DFT results

Q: What does PBEsol give for NbNiSi2 (P4/nmm)?
A: The c13 is 126.1 GPa, the c33 is 275.5 GPa, the c44 is 146.0 GPa, the largest local spin magnetic moment μ_spin is 0.138 μ_B, the ν (Hill average) is 0.242 and the vL (polycrystal) is 7.292 km/s.

Q: What does PET-OMat-S (machine-learned potential) give for LaScMn6Rh6P8 (P-6m2)?
A: The ΔHf is -0.81 eV/atom.

Task: estimate the HSE06 result for a double perovskite Sr2YSbO6(010) slab (slab thickness = 11.7 Å).
Answer: avg. NN distance rNN 2.080 angstrom, geometric slab thickness excluding atomic radii 10.76 angstrom and smallest interatomic separation 1.893 angstrom

Task: estimate the PBEsol result for I incorporated on the S sublattice (site 2 of 2) in 4H-zinc sulfide (1 of 16 replaced) (remark: doubtful: the cell, or its vacuum, may be too small for this result).
Answer: substitution energy 2.53 eV

Q: What does HSE06 give for ZrMo2SiC4 (P3m1) (remark: doubtful: it includes the strain energy of another functional's geometry)?
A: The ΔHf is 0.12 eV/atom.

Q: What does r2SCAN give for Ta4Pt5Zn (P4/mmm)?
A: The a is 2.821 angstrom, the lattice constant c is 19.80 angstrom, the ρ_calc is 18.60 g/cc, the avg. NN distance rNN is 2.780 angstrom and the smallest interatomic separation is 2.696 angstrom.

Q: What does AM05 give for a La6GaSn2(10-10) slab (P-62m) (slab thickness = 7.1 Å)?
A: The electron work function is 2.08 eV.

Task: estimate the PET-OMAD-S (machine-learned potential) result for Pb incorporated on the Sn sublattice (site 1 of 2) in Cd3Sn4HgTe8 (C2/m) (1 of 8 replaced).
Answer: substitution energy -0.05 eV

Q: What does GAM give for Ga2Al2PSbAs2 (Pm)?
A: The GH is 40.17 GPa, the polycrystalline Young's modulus (Hill) is 97.55 GPa, the frequency of the highest optical mode at Γ in the computed cell is 386.3 1/cm, the enthalpy of mixing ΔH_mix from the Pmm2 end members Ga2Al2PAs3 and Ga2Al2PSb3 is 19.28 meV atom⁻¹, the ν (Hill average) is 0.214 and the empirically predicted hardness HV is 6.066 GPa.

Q: What does WC give for the (10-11) surface of RhPt (R-3m) (7.0 Å film)?
A: The calculated E_gap is 0.00 eV.

Task: estimate the r2SCAN+SOC result for a Pt5PdCu4(101) slab (P4/mmm) (slab thickness = 10.8 Å) (remark: doubtful).
Answer: density of states within about 0.2 eV of the Fermi energy 1.051 states/eV per atom

Q: What does HSE06 give for a RaMg2S3(010) slab (Immm) (slab thickness = 10.4 Å)?
A: The calculated E_gap is 3.32 eV.

Task: estimate the BEEF-vdW result for Tl2LiAgBr2Cl2 (Pmm2).
Answer: ΔHf -1.14 eV/atom

Task: estimate the r2SCAN result for La6GeTe3S2 (C2/m).
Answer: ΔHf -1.95 eV/atom

Q: What does PBEsol give for V3Co7 (C2/m)?
A: The a is 12.69 angstrom, the b-axis lattice constant is 3.487 angstrom and the lattice constant c is 4.922 angstrom.

Q: What does WC give for a WAlO4(100) slab (Cmmm) (slab thickness = 6.3 Å)?
A: The density of states within about 0.2 eV of the Fermi energy is 0.151 states/eV per atom.

Task: estimate the BLYP result for Ga incorporated on the Ni sublattice (next to 8 Al, 5 Ni and 1 Ru) in RuCo2Ni3Al6 (Pmm2) (1 of 6 replaced) (remark: doubtful: it includes the strain energy of another functional's geometry).
Answer: substitution energy 1.98 eV

Q: What does r2SCAN+rVV10 give for Au substituting for Cu in Nb2Ni9Cu (P4/mmm) (1 in 4)?
A: The density of states within about 0.4 eV of the Fermi energy is 0.610 states/eV per atom.

Task: estimate the vdW-DF2 result for a neutral Cl self-interstitial in Tl2MnGeCl6 (R-3) (30-atom host supercell) (remark: not the ground state).
Answer: total magnetic moment per cell 13.97 μ_B and largest local spin magnetic moment μ_spin 4.313 μ_B

Q: What does TPSS give for Ti incorporated on the Zr sublattice (next to 12 Al, 3 Y and 1 Zr) in YZr3Al8 (P3m1) (16.7% Ti-doped)?
A: The density of states within about 0.4 eV of the Fermi energy is 0.444 states/eV per atom.

Q: What does PBEsol+DMFT give for Zr3NbC2N2 (P-6m2)?
A: The maximum long-time d-shell magnetic moment in the paramagnetic phase is 0.000 μ_B and the largest instantaneous d-shell magnetic moment is 1.654 μ_B.

Task: estimate the PBEsol result for Nb3Ru (Cmcm).
Answer: ΔHf -0.20 eV/atom

Task: estimate the PBEsol result for Y incorporated on the Ba sublattice (9-fold site) in Ba5Al5P (P-6m2) (1 of 15 replaced).
Answer: density of states within about 0.4 eV of the Fermi energy 0.472 states/eV per atom

Task: estimate the BEEF-vdW result for Mg3VO4 (P2/c).
Answer: largest local spin magnetic moment μ_spin 2.434 μ_B

Task: estimate the HSE06 result for an InSn2Sb(110) slab (I-42d) (slab thickness = 4.6 Å).
Answer: ionization energy 4.45 eV

Q: What does HSE06 give for a (100) slab of rubidium hydrosulfide (RbHS) (Cmcm) (slab thickness = 9.8 Å)?
A: The ionization energy is 5.12 eV.

Q: What does PBEsol give for Au incorporated on the Pd sublattice in PdAl2 (Pnma) (1 of 8 replaced)?
A: The density of states within about 0.4 eV of the Fermi energy is 0.248 states/eV per atom.

Task: estimate the r2SCAN result for Au substituting for Rh (site 4 of 5) in VFeRh14 (P4/mmm) (1 in 28).
Answer: density of states within about 0.4 eV of the Fermi energy 1.093 states/eV per atom, spin polarization near the Fermi level 0.74 %, total magnetic moment per cell 7.636 μ_B and largest local spin magnetic moment μ_spin 3.319 μ_B

Task: estimate the TPSS result for W incorporated on the Mo sublattice in NbMoS2Se2 (P-6m2) (1 of 4 replaced) (remark: doubtful: the cells may differ in a second way, such as a distortion that only some of them made, so their differences needn't come from the stated change).
Answer: density of states within about 0.4 eV of the Fermi energy 0.470 states/eV per atom

Q: What does r2SCAN+D3(BJ) give for Pb incorporated on the In sublattice (site 2 of 7) in In7GaSe6S2 (P3m1) (1 of 21 replaced)?
A: The a is 3.968 angstrom, the lattice constant c is 33.42 angstrom, the mean distance between the dopant and its 4 nearest neighbours is 2.817 angstrom and the atomic volume change ΔΩ/Ω0 is 1.021 %.

Task: estimate the r2SCAN+D3(BJ) result for neutral antisite Ta on the Nb sublattice (site 2 of 2) in TaNb2WS8 (R3m) (36-atom host supercell).
Answer: density of states within about 0.4 eV of the Fermi energy 0.501 states/eV per atom

Task: estimate the r2SCAN+rVV10 result for a Ti3Rh2Pd(101) slab (P4/mmm) (slab thickness = 11.2 Å).
Answer: density of states within about 0.2 eV of the Fermi energy 0.884 states/eV per atom